Task: estimate the r²SCAN shifted to the HSE06 gap+SOC result for Tl3Mg2Br7 (space group Cmmm).
Answer: index of refraction for a-polarized light (589 nm) 2.14, refractive index at 589 nm for light polarized along b 2.12 and c-axis refractive index at 589 nm 2.17

Task: estimate the r²SCAN result for orthorhombic La2Ga3Al2 (space group Cmcm).
Answer: DOS at the Fermi level 0.40 per eV per atom

Q: What does r²SCAN+rVV10 give for Cs2Ce2TeS3 (space group P3m1)?
A: The Cs 5p orbital occupancy per atom is 6.0, the Cs 5p-band center vs. VBM (occupied states) is -9.62 eV, the Ce 5d orbital occupancy per atom is 1.7, the Ce 4f orbital occupancy per atom is 1.2, the Ce 4f-band center vs. VBM (occupied states) is -0.33 eV and the Te 5s orbital occupancy per atom is 1.7.

Task: estimate the r²SCAN+rVV10 result for triclinic C16H26N2S2 (space group P-1).
Answer: VB1–VB2 splitting 0.20 eV

Task: estimate the r²SCAN result for rhombohedral Y2MnRu3 (space group R-3m).
Answer: computed electronic band gap 0.00 eV

Task: estimate the HSE06 result for monoclinic BiAmO3 (space group C2/m).
Answer: computed direct band gap 2.03 eV

Task: estimate the r²SCAN result for Mo2Al8Si (space group C2/m).
Answer: CIE L* 77, a* (CIELAB colour) -1, b* (CIELAB color) -2 and metric chroma C*_ab 2

Q: What does r²SCAN give for Sc2Mg2PtAuZn2 (space group P-4m2)?
A: The Sc 3d partial density of states at the Fermi level per eV per Sc atom is 1.09, the Pt 5d partial density of states at the Fermi level per eV per Pt atom is 0.20, the Au 5d partial density of states at the Fermi level per eV per Au atom is 0.079 and the Zn 3d partial density of states at the Fermi level per eV per Zn atom is 0.012.

Task: estimate the r²SCAN+rVV10 result for Sr8Sb5I (space group I-4).
Answer: computed smallest direct gap including spin–orbit coupling (SOC) 1.43 eV

Task: estimate the r²SCAN result for hexagonal Pb5(PO4)3Br (space group P63/m).
Answer: electron DOS effective mass 0.98 m0, N_c at room temperature 2.4e+19 cm^-3, energy separation between the two lowest conduction bands 0.00 eV, effective hole mass 1.8 m0, valence-band density-of-states effective mass 2.6 m0 and effective density of states at the valence band edge at room temperature 1.1e+20 cm^-3

Task: estimate the r²SCAN result for ZrSe (space group Pnma).
Answer: V_zz(Zr) -1.22 ×10²¹ V/m², Zr quadrupolar asymmetry parameter η_Q 0.67, size of the Zr NMR quadrupolar coupling C_Q 5.19 MHz, position of the highest-frequency peak in the zirconium NQR spectrum 1.45 MHz, V_zz(Se) 3.91 ×10²¹ V/m² and Se quadrupolar asymmetry parameter η_Q 0.42

Q: What does r²SCAN+rVV10 give for monoclinic Ba6BiTe2I3 (space group C2/m)?
A: The volume per atom is 43.3 Å³ per atom.